The 18 Ga atoms in amorphous mixed oxide of indium, gallium and zinc in the atomic proportions 1:1:2 (defect-free, quenched sample 6) was studied in r²SCAN (remark: not checked against measurements; a learned potential made the glass), where its standard deviation of per-atom Ga 1s binding-energy shifts in the initial-state approximation equals 0.32 eV, its most negative initial-state Ga 1s XPS chemical shift from the mean binding energy equals -0.49 eV and its largest positive deviation of the initial-state Ga 1s core-electron binding energy (CEBE) from its mean over the atoms equals 0.80 eV.
Within r²SCAN, the 24 Ga atoms in amorphous form of InGaZnO₄ (defect-free, quenched sample 6) (remark: not checked against measurements; a learned potential made the glass) is found to have a standard deviation of per-atom Ga 1s binding-energy shifts in the initial-state approximation of 0.20 eV, a most negative initial-state Ga 1s XPS chemical shift from the mean binding energy of -0.54 eV and a largest positive deviation of the initial-state Ga 1s core-electron binding energy (CEBE) from its mean over the atoms of 0.32 eV.
Within r²SCAN, the 18 Ga atoms in amorphous mixed oxide of indium, gallium and zinc in the atomic proportions 2:1:1 (defect-free, quenched sample 7) (remark: not checked against measurements; a learned potential made the glass) is found to have a standard deviation of per-atom Ga 1s binding-energy shifts in the initial-state approximation of 0.24 eV, a most negative initial-state Ga 1s XPS chemical shift from the mean binding energy of -0.46 eV and a largest positive deviation of the initial-state Ga 1s core-electron binding energy (CEBE) from its mean over the atoms of 0.56 eV.